Computed values

With PBEsol on HSE06 geometries, we obtain for a Ru-on-Ga substitution (Ru_Ga) in wurtzite GaN (charge +2, spin 1/2, about Cs symmetry, nucleus: N with 1 Ru at 1.88 Å and 3 Ga at 2.02 to 2.07 Å, 1.88 Å from the atom with the most spin) an isotropic ¹⁴N hyperfine coupling a of 0.39 MHz, an axial ¹⁴N hyperfine coupling b (A∥ = a + 2b) of 3.44 MHz, a quadrupole coupling eQVzz/h of ¹⁴N of 0.97 MHz and a net spin on the atom (in its Voronoi cell) of 0.066 electrons.

Calculations on a Hf-on-Si substitution complexed with a C-on-Si substitution (Hf_Si–C_Si) in β-Si₃N₄ (charge -1, spin 1/2, about Cs symmetry, nucleus: N with 1 C at 1.46 Å and 2 Si at 1.74 to 1.78 Å, 1.46 Å from the atom with the most spin, mean of 2 alike) with HSE06 hybrid DFT yield an isotropic ¹⁴N hyperfine coupling a of 1.16 MHz, an axial ¹⁴N hyperfine coupling b (A∥ = a + 2b) of 3.00 MHz, a net spin on the atom (in its Voronoi cell) of 0.059 electrons and a net p spin on the atom (in its PAW sphere) of 0.017 electrons.

Calculations on a Cr-on-Al substitution (Cr_Al) in w-AlN (charge -2, spin 5/2, about C3v symmetry, nucleus: N with 3 Al at 1.82 Å and 1 Cr at 2.13 Å, 2.13 Å from the atom with the most spin) with PBEsol on HSE06 geometries yield an isotropic ¹⁴N hyperfine coupling a of -1.27 MHz, an axial ¹⁴N hyperfine coupling b (A∥ = a + 2b) of -0.19 MHz, a quadrupole coupling eQVzz/h of ¹⁴N of 0.21 MHz and a net spin on the atom (in its Voronoi cell) of 0.080 electrons.

With PBEsol on HSE06 geometries, we obtain for a N antisite on the B site (N_B) in h-BN [P6₃/mmc] (at the measured lattice, charge +1, spin 1/2, about D3h symmetry, nucleus: N with 1 N at 1.38 Å and 2 B at 1.48 Å, 1.38 Å from the atom with the most spin, mean of 3 alike) an isotropic ¹⁴N hyperfine coupling a of -0.59 MHz, an axial ¹⁴N hyperfine coupling b (A∥ = a + 2b) of 6.25 MHz, a quadrupole coupling eQVzz/h of ¹⁴N of 5.16 MHz and a net spin on the atom (in its Voronoi cell) of 0.110 electrons.